Calculated properties

CH3OH* dissociating to CH3* + OH* on Ir(211) carrying 1.6 preadsorbed (Cp) per square nanometre, cell cross-section 1.82 nm^2; r2SCAN+rVV10//rev-vdW-DF2 (remark: the same calculation in rev-vdW-DF2 missed its lab check on clean surfaces' barriers); transition-state energy relative to the adsorbed reactant: 1.57 eV; reverse activation energy relative to the separately adsorbed products: 2.85 eV; ETS relative to the gas-phase reactant: 0.60 eV
N2O* → NO* + N* on Rh(111) precovered with 9.9 CO/nm², cell cross-section 1.01 nm^2; optB88-vdW//rev-vdW-DF2 (remark: the same calculation in rev-vdW-DF2 missed its lab check on clean surfaces' barriers; the barrier may be too high, as the path starts above the reactants' lowest state; the barrier may be too low, as DFT didn't follow the whole path; an earlier saddle may be higher); transition-state energy relative to the adsorbed reactant: 0.77 eV; reverse activation energy relative to the separately adsorbed products: 1.46 eV; ETS relative to the gas-phase reactant: 0.19 eV; ETS(covered) − ETS(clean), both relative to the gas phase: 0.57 eV